Computed values

crystal & space group & system & method & result \\
\hline
B2 RuGa & Pm-3m & - & PBEsol & N(E) within ~0.2 eV of E$_{F}$ 0.873 states/eV per atom; avg. Fermi velocity v$_{F}$ 4.928 10⁵ m/s \\
Hf$_{5}$Ir & Cmmm & pressure: 4 GPa & SCAN & N(E) within ~0.2 eV of E$_{F}$ 1.154 states/eV per atom \\
B31 NiSi & - & +1.8% shear deformation between [001] and [100] & PBEsol & N(E) within ~0.2 eV of E$_{F}$ 0.263 states/eV per atom; E$_{strain}$ 1.727 meV atom⁻¹; τ 2.593 GPa \\
Sc$_{2}$Cu$_{2}$In & P4/mbm & - & r²SCAN & N(E) within ~0.2 eV of E$_{F}$ 0.651 states/eV per atom \\